Computed values

1. TiU3Ge5 (P63/mcm): r²SCAN mean atomic volume 20.3 Å³ per atom
2. AlPt2Sc (Pnma): r²SCAN mean atomic volume 15.9 Å³ per atom